2×1-reconstructed Si(001) with rebonded SB steps, otherwise H-terminated, reaction SiHCl3(g) → SiHCl2* + Cl* (dissociative adsorption) at the two atoms of the upper terrace's last dimer (bare Si and bare Si), 4.73 nm² slab cell
functional: rev-vdW-DF2//r2SCAN+rVV10
remark: r2SCAN+rVV10 missed its lab check on barriers; a bare dimer is flat rather than buckled in some state
activation barrier (from the adsorbed state): 0.20 eV
transition-state energy (relative to the separated reactants): -0.12 eV
reverse barrier: 2.09 eV
overall barrier (largest rise from any state to a later one): 0.20 eV

amorphous SiO2 with 4.1 OH per nm², etch step (*O)2SiF2 + Cl2(g) → (*O)SiClF2 + *OCl (Cl2 breaking the Si-O back bond; once the site has reacted with 1 HF), at the Si that starts bonded to F at 1.57, F at 1.58, O at 1.61 and O at 1.61 Å, whose 1.61 Å bond breaks, 1.45 nm² cell
functional: HSE06-D3(BJ)//r2SCAN+rVV10 with a CCSD(T) cluster correction
remark: r2SCAN+rVV10 missed its lab check on barriers; a lower path may exist; one patch of a glass that a learned potential made; one site of one small amorphous model; the surface is metastable, as it has a lower form
activation barrier (from the adsorbed state): 3.46 eV
transition-state energy (relative to the separated reactants): 3.13 eV
reverse barrier: 2.09 eV
overall barrier (largest rise from any state to a later one): 3.46 eV

Mo(110) (clean surface), reaction C4H10O3P* → C4H9* + HO3P* at a full inhibitor layer of butylphosphonic acid (bound by BuPO3H2 → PC4H10O3* + ½ H2; 5.9 per nm²), lateral cell area: 1.54 nm²
functional: rev-vdW-DF2//r2SCAN+rVV10
remark: r2SCAN+rVV10 missed its lab check on layers' densities and losses; a lower path may exist; a structure isn't fully relaxed; other bonds change too
activation barrier: 5.17 eV

2×1-reconstructed Si(001) with rebonded SB steps, otherwise H-terminated, reaction BH3(g) → BH2* + H* (dissociative adsorption) at two neighbouring rebonded atoms at a step's foot (bare Ge and bare Ge), 4.73 nm² slab cell
functional: r2SCAN+rVV10
remark: this method missed its lab check on barriers; a higher saddle may lie on the way; the saddle covers only a later part of the step
activation barrier (from the start of the path): 0.02 eV
transition-state energy (relative to the separated reactants): -1.38 eV
reverse barrier: 0.51 eV

β-Si3N4(0001) surface with 6.0 NH2/nm² and 6.0 NH/nm², reaction N-H* + Si2H6 → N-SiH3* + SiH4 (first ligand exchange), 1.50 nm² slab cell
functional: rev-vdW-DF2//r2SCAN+rVV10
remark: r2SCAN+rVV10 missed its lab check on barriers
activation barrier (from the adsorbed state): 1.24 eV
transition-state energy (relative to the separated reactants): 0.99 eV
reverse barrier (from the adsorbed products): 1.81 eV
overall barrier (largest rise from any state to a later one, desorption included): 1.24 eV

a-Al2O3 with a surface OH coverage of 7.2 per nm², reaction GeH4 → GeH3* + H*, lateral cell area: 1.11 nm²
functional: r2SCAN+rVV10
remark: this method missed its lab check on barriers; includes a surface proton's move; one patch of a glass that a learned potential made; the slab has a lower form
activation barrier (from the adsorbed state): 1.42 eV

a-InGaZnO4 at a surface coverage of 6.9 OH/nm², reaction O-GaCl2* + H2O → O-GaCl(OH)* + HCl (co-reactant's ligand exchange; following O-H* + GaCl3 → O-GaCl2* + HCl; the grafted Ga is bonded to one O and one OH of the surface), periodic cell with a 1.16 nm² cross section
functional: RPBE//r2SCAN+rVV10
remark: r2SCAN+rVV10 missed its lab check on barriers; one patch of a glass that a learned potential made; the barrier may be largely the molecule's release from another site
activation barrier (from the adsorbed state): 0.95 eV
transition-state energy (relative to the separated reactants): 0.73 eV
reverse barrier (from the adsorbed products): 0.06 eV
overall barrier (largest rise from any state to a later one, desorption included): 0.95 eV

Cl-terminated Ge(100)-(2×1), one Cl per dimer atom, etch step (*Ge)2GeCl2 + Cl(g) → (*Ge)GeCl3 + *Ge• (Cl• breaking the Ge-Ge back bond; once the site has reacted with 1 Cl2), lateral cell area of 1.28 nm²
functional: RPBE//r2SCAN+rVV10
remark: r2SCAN+rVV10 missed its lab check on barriers; includes the strain of a crowded layer; semilocal DFT tends to lower or remove radicals' barriers; the path was followed in a higher electronic state
activation barrier (from the adsorbed state): 0.40 eV
reverse barrier: 2.00 eV

amorphous HfO2 with 6.7 OH per nm², reaction O-[C4H12NSi]* + MoCl5 → O-MoCl4* + [C4H12NSi]Cl at a full inhibitor layer of bis(dimethylamino)dimethylsilane (bound by SiMe2(NMe2)2 + H* → SiC4H12N* + C2H7N; 1.7 per nm²), 1.19 nm² cell
functional: HSE06-D3(BJ)//r2SCAN+rVV10
remark: not checked against measurements; an unconfirmed saddle; its electronic state is in doubt; one patch of a glass that a learned potential made; other bonds change too
activation barrier (from the adsorbed state): 0.46 eV